First-principles data

HSE06 ΔSCF on r2SCAN+rVV10 geometries gives a surface F atom (bonded to Hf; 0.5 Å below the adsorbate-free surface's top heavy atom) beside intact adsorbed H2S on fluorinated monoclinic HfO₂(-111) surface (18.3 F/nm²) (adsorbed at an areal density of 0.76/nm²) (remark: its lab check passed, but had no case like this; the surface is metastable, as it has a lower form; a bond of the surface opens) a F 1s binding energy (referenced to the vacuum level of the adsorbate-free surface, calibrated to one measured line) of 691.15 eV.
r2SCAN predicts that the W interstitial in inverse spinel zinc orthostannate [P4₁22] (remark: the guest may have taken a host atom's site; this charge state isn't settled) has a Q_Bader(W), q = +6 of 3.13 e, a Q_Bader(W), q = +5 of 2.82 e and a Q_Bader(W), q = +4 of 2.44 e.
HSE06+D3(BJ)//r2SCAN+rVV10 gives a 4-atom Sb cluster on Si(100)-(2×1):H with one H on each dimer atom (lowest-energy geometry found, no chemical reaction with the support) (remark: the same calculation in r2SCAN+rVV10 missed its lab check; a much lower form may have been missed; the flat form isn't level) an E_b = (E_slab + n E_atom − E_cluster/slab)/n of 2.48 eV.
r2SCAN on HSE06 geometries gives a substitutional C impurity at the O site complexed with a vacant O site in beta-gallium(III) oxide (charge -1, spin 1/2, on the O site with 3 Ga at a mean 1.91 Å and the O site with 4 Ga at a mean 2.01 Å, about Cs symmetry, nucleus: O with 3 Ga at 1.83 to 1.93 Å, 1.86 Å from the atom with the most spin, mean of 2 alike) (remark: this charge is never the stable one) a ¹⁷O quadrupole coupling constant of 6.53 MHz and an atomic spin population (Voronoi partitioning) of 0.067 electrons.
r2SCAN on r2SCAN+rVV10 geometries gives a surface O atom (bonded to H and Si, and to Mn of the adsorbate; level with the adsorbate-free surface's top heavy atom) beside the adsorbed product of the step O-Mn(EtCp)* + H2O → O-Mn(OH)* + EtCpH (earlier: Mn(EtCp)2 binds at O-H and loses EtCp as EtCpH) on SiO₂(101) (α-cristobalite, single SiOH: 4.9 nm⁻²) (adsorbed at an areal density of 0.61/nm²) (remark: the product may have lower forms) an O Bader charge (ground state) of -1.46 e and a Bader charge on O in the core-hole state, including the charge of the hole of -0.86 e.
HSE06 predicts that C on O's site in MgO [Fm-3m] (net spin 2 μB at charge 0 and 1 μB at charge -1) (remark: such energies were too low in their lab check) has a vertical emission energy for radiative electron capture at charge state 0 of 1.60 eV, a vertical photoionisation energy for electron release from charge state -1 of 4.00 eV, an E_em^vert (h⁺ capture, initial q = -1) of 2.54 eV and a vertical excitation energy from the VBM to the defect level, initial charge state 0 of 4.94 eV.
HSE06 predicts that a substitutional P impurity at the N site complexed with a vacant N site in α-gallium nitride (total magnetization (μB): 1 for q = 0, 0 for q = -1) (remark: such values missed their lab check) has an emission FWHM at 0 K for hole capture in charge state -1 of 0.39 eV.
HSE06 gives a C vacancy near the interface of SiO2 on 4H-SiC(11-20) (0.7 Å into the 4H-SiC from interface 1, at a site bonded to 4 Si) (remark: one site in one model; includes a wider rearrangement of the stack; this method missed its lab check) a vertical charge transition level (charge -1 to -2) above the valence-band maximum of 4H-SiC of 3.43 eV, a Franck-Condon relaxation energy in charge state -2 after the vertical transition from -1 of 0.47 eV, a vertical charge transition level (charge -2 to -1) above the valence-band maximum of 4H-SiC of 2.31 eV, a Franck-Condon relaxation energy in charge state -1 after the vertical transition from -2 of 0.65 eV and a mass-weighted atomic displacement on charge capture or emission, ΔQ (-1/-2) of 2.2 amu^½ Å.
PBEsol on HSE06 geometries predicts that a substitutional Te impurity at the As site complexed with a vacant Ga site in zinc-blende gallium arsenide (charge 0, spin 1, about C3v symmetry, nucleus: Te with 3 Ga at 2.64 Å, part of the defect, 3.68 Å from the atom with the most spin) (remark: the ground state is unsure; probably depends on the cell's size; rough, as it's sensitive to the k-mesh; the isotropic part lacks core polarization; in a test radical the isotropic part was over 25% off the all-electron value) has an isotropic ¹²⁵Te hyperfine coupling a of 19.7 MHz and an anisotropic ¹²⁵Te hyperfine constant b (A∥ = a + 2b) of 5.28 MHz.
r2SCAN+rVV10 gives the ClF₃ adsorption complex on clean Ti(0001) (coverage 0.84 per nm², reacted: split into Cl (on Ti) and 3 × F (on Ti), 3 Cl-F bonds opened) (remark: the slab's magnetism is unchecked; the slab's magnetism is probably much exaggerated; some Bader basins are ill defined) a Σq_Bader over the original adsorbate atoms of -3.16 e.
r2SCAN+rVV10 gives one H2 molecule in a-SnO₂ (at one cell's bottleneck, in a ring of 4 Sn and 4 O atoms, centred 1.82 Å from the nearest atom of the undisturbed glass, closest contact H to O 1.87 Å, at the transition state) (remark: a learned potential made the glass; bonds of the glass change; for the intact gas, which may also react with the glass) a highest harmonic eigenfrequency of the guest with the glass immobilised of 4180 1/cm, a 2nd highest harmonic frequency from the guest-only partial Hessian of 1060 1/cm, a 3rd highest harmonic frequency of the guest (host atoms fixed) of 990 1/cm, a 4th highest harmonic vibrational wavenumber of the guest in the rigid glass of 930 1/cm and a 5th highest harmonic vibrational wavenumber of the guest in the rigid glass of 660 1/cm.
r2SCAN molecular dynamics predicts that a struck N lattice atom in disilicon dinitride oxide (Si₂N₂O) (sinoite structure, axes c < b < a, PKA bonded to 3 Si, 200-atom supercell, 0 K, recoil about 3° off [010] and 26° from the nearest bond direction, impact parameter 0.6 Å to the N atom 2.8 Å ahead, single trajectory at 27.1 eV PKA energy) has an E_pot(t = 292.87 fs) − E_pot(perfect crystal) of 13.71 eV.
HSE06 on r2SCAN geometries predicts that an O atom (bonded to 3 Ga; 3.61 Å from the defect) at an O vacancy holding two H (charge +2; as one H on metal and a hydroxyl; the missing O was bonded to 1 In, 1 Ga and 2 Zn; nearest metals Zn at 1.9 Å, Zn at 2.0 Å, Ga at 2.2 Å, In at 2.4 Å and Ga at 3.5 Å) in In-Ga-Zn oxide (amorphous, 1:4:1 metal atomic ratio) (remark: such values missed their lab check; a learned potential made the glass; the structure isn't a minimum in HSE06) has an oxygen-17 quadrupolar coupling C_Q of 5.81 MHz.
HSE06 predicts that a substitutional Sc impurity at the Al site complexed with a substitutional Y impurity at the Al site in wurtzite aluminum nitride [P6₃mc] (charge -1, spin 1/2, about C1 symmetry, nucleus: Al with 4 N at 1.85 to 1.90 Å, 3.16 Å from the atom with the most spin) (remark: the isotropic part lacks core polarization) has an aluminum-27 A-tensor principal value closest to zero of 23.7 MHz, a ²⁷Al principal hyperfine constant A_ii (middle in magnitude) of 23.9 MHz and a largest-magnitude principal value of the ²⁷Al hyperfine tensor of 26.6 MHz.
r2SCAN molecular dynamics gives a struck In lattice atom in GaInAs₂ (CuAu-ordered zinc-blende lattice, recoiling atom coordinated by 4 As, 144-atom supercell at 0 K, launched along [-0.48 -0.73 1] (14° from the nearest bonded neighbour), 0.6 Å impact parameter on the As atom 2.5 Å ahead, one trajectory, recoil energy 10.9 eV) an E_pot(t = 76.12 fs) − E_pot(perfect crystal) of 6.34 eV, an E_pot(t = 113.61 fs) − E_pot(perfect crystal) of 8.60 eV, an E_pot(t = 166.11 fs) − E_pot(perfect crystal) of 9.12 eV, an E_pot(t = 248.61 fs) − E_pot(perfect crystal) of 8.83 eV, an E_pot(t = 376.11 fs) − E_pot(perfect crystal) of 7.94 eV and an E_pot(t = 556.11 fs) − E_pot(perfect crystal) of 7.80 eV.
HSE06 on r2SCAN+rVV10 geometries gives lanthanum-doped Hf₀.₅Zr₀.₅O₂, antipolar orthorhombic phase (Pbca), 12.5% of cation sites doped, 3.12% of oxygen sites vacant as compensation (coherent with the (111) plane of the polar phase at 0% biaxial strain, in its own most stable orientation, one SQS supercell (Hf₁₄Zr₁₄La₄O₆₂)) (remark: not checked against measurements) a calculated energy band gap (counting any defect levels) of 5.34 eV.
HSE06 gives a substitutional N impurity at the O site complexed with a substitutional Si impurity at the Al site in theta-aluminum oxide [C2/m] (most stable configuration of each charge state) (remark: the supercell may bias an open shell's anisotropy; not checked against measurements) a change in defect formation energy at -1.5% volumetric strain under hydrostatic deformation, charge state +1, Fermi level at the VBM of 8 meV, a change in defect formation energy at +1.5% volumetric strain under hydrostatic deformation, charge state +1, Fermi level at the VBM of -9 meV, a formation energy at -2% (001) biaxial strain relative to the unstrained crystal, charge state +1, Fermi level at the valence band maximum of 111 meV, a formation energy at +2% (001) biaxial strain relative to the unstrained crystal, charge state +1, Fermi level at the valence band maximum of -128 meV, a change in defect formation energy at -1% strain under uniaxial stress along [100], charge state +1, Fermi level at the VBM of 29 meV and a change in defect formation energy at +1% strain under uniaxial stress along [100], charge state +1, Fermi level at the VBM of -31 meV.
HSE06 predicts that a substitutional F impurity at the O site complexed with a substitutional F impurity at the O site in HZO (HfZrO₄) [Pc] (polar orthorhombic phase, Hf and Zr in alternate (001) planes, charge +1, spin 1/2, on the O site with 1 Hf and 2 Zr at a mean 2.11 Å and the O site with 2 Hf and 1 Zr at a mean 2.11 Å, about C1 symmetry, nucleus: F with 2 Zr at 2.18 to 2.30 Å, 1 Hf at 2.23 Å and 1 O at 2.47 Å, part of the defect, 2.18 Å from the atom with the most spin) (remark: this charge is never the stable one) has an atomic spin population (Voronoi partitioning) of 0.029 electrons and a spin-up minus spin-down p occupation in the atom's PAW sphere of 0.002 electrons.
RPBE ΔSCF on r2SCAN+rVV10 geometries predicts that a C atom (in a molecule with no bond to the surface; bonded to N and 2 C; C-N 1.38 Å, C-C 1.40 to 1.41 Å) of intact adsorbed benzotriazole on (0001) surface of ruthenium with every fcc hollow occupied by one hydrogen atom (adsorbed at an areal density of 0.99/nm²) (remark: its lab check passed, but had no case like this; a charge-transfer final state, so the main line may lie higher) has a C 1s core-level binding energy (CLBE, Fermi-level reference, aligned to one measured peak) of 284.98 eV.
r2SCAN+rVV10 predicts that a freestanding GeO₂ thin film with (110) surfaces and 4 cation layers derived from the orthorhombic α-PbO₂-type structure (Pbcn) (top and bottom surfaces each with 2 H₂O added per 33 Å², Miller indices of the 4.3 × 5.3 × 4.8 Å cell) (remark: not checked against measurements) has a vertical distance from cation layer 1 to cation layer 2, counted from the surface and averaged over the upper and lower faces of 3.351 Å and a vertical distance from cation layer 2 to cation layer 3, counted from the surface and averaged over the upper and lower faces of 3.348 Å.
rev-vdW-DF2 predicts that CH₃C(CH)O* → CH₂C(CH)O* + H* on Al/Cu-terminated η2-CuAl(001) (axes b < c < a) has a breaking C-H bond distance at the TS of 1.94 Å, a magnitude of the imaginary vibrational wavenumber at the saddle point, slab kept rigid of 231 1/cm, a net adsorbate charge at the transition state from Bader analysis of -2.04 e and a ΔZPE‡ (forward) of -0.19 eV.
r2SCAN gives an O atom (bonded to 3 In and 1 Zn; 2.65 Å from the defect) at two interstitial H from a split H2 (charge 0; as one H on metal and a hydroxyl; the metals nearest to either H are Zn at 1.6 Å, Zn at 2.4 Å, In at 2.5 Å, Zn at 2.6 Å and In at 2.7 Å) in amorphous In-Zn oxide (In:Zn = 2:1) (remark: not checked against measurements; a learned potential made the glass; with the core hole its sign may differ) an initial-state ΔBE(O 1s) vs. the O mean in the defect-free film of 0.01 eV and an initial-state O 1s core-level binding energy shift relative to the same atom in the defect-free structure of -0.23 eV.
r2SCAN-D4/SMD//B3LYP-D4 gives the aqueous reaction Si(NH2)(SiH3)2(NHSiH3) + H3PO4 → SiH3(NH2) + Si(NH2)(SiH3)2(OP(O)(OH)2) (undissociated molecules at 1 mol/L in pure water, no explicit solvent) (remark: checked against only a few measurements) a ΔG_rxn at 25 °C of -48.3 kJ mol⁻¹.
HSE06 (relaxed in HSE06) gives H_O (one H in an O vacancy) in amorphous In₂O₃, modelled in 150-atom cells (remark: a learned potential made the glass; not checked against measurements) a σ(ΔE) over sites per H for vacancy filling from H₂(g), q_empty = 0, q_filled = +1, E_F = E_CBM of 0.59 eV and a σ(ΔE) over sites per H for vacancy filling from H₂(g), q_empty = +2, q_filled = +1, E_F = E_CBM of 0.27 eV.